Simulation summary

crystal  case  theory  remark  Arrhenius activation energy of the reaction from the adsorbed state (250 °C) [eV]  log10 of the rate constant of the reaction from the adsorbed state in s⁻¹ (250 °C)  log10 of the reverse rate constant in s⁻¹ (250 °C)  log10 of the reaction probability per collision (250 °C)
methylated amorphous SiO2 with 2.8 × 10¹⁴ Si-CH3/cm² and 1.4 × 10¹⁴ OH/cm² (SiOCH model)  reaction OH* + HexSH → C6H13S* + H2O (HexSH = hexanethiol), 1.45 nm² slab cell, gas phase at 10 Pa  transition-state theory on ωB97M-V//r2SCAN+rVV10  r2SCAN+rVV10 missed its lab check on sticking probabilities; one patch of a glass that a learned potential made; the slab may have a lower form  1.81  -5.6  1.9  -15.5
(0001) surface of β-Si3N4 with 6.0 OH and 6.0 NH groups per square nanometre  reaction O-H* + Hf(MeCp)2Me2 → O-Hf(MeCp)2Me* + CH4 (Hf(MeCp)2Me2 = dimethylbis(methylcyclopentadienyl)hafnium), 1.50 nm² slab cell, gas phase at 10 Pa  transition-state theory on optB88-vdW//r2SCAN+rVV10  r2SCAN+rVV10 missed its lab check on sticking probabilities; the slab has a lower form  0.39  8.6  -10.5  -1.6
pristine W(110)  reaction Hf(OtBu)4 → C16H35HfO4* + H* (by C-H scission; Hf(OtBu)4 = tetrakis(tert-butoxo)hafnium) at a full inhibitor layer of acetic acid (bound by AcOH → C2H3O2* + ½ H2; 7.4 per nm²), less one molecule per cell,, 1.48 nm² slab cell, gas phase at 10 Pa  transition-state theory on optB88-vdW//r2SCAN+rVV10  not checked against measurements; a higher saddle may lie on the way; with estimated vibrations  3.13  -20.4  12.9  -33.9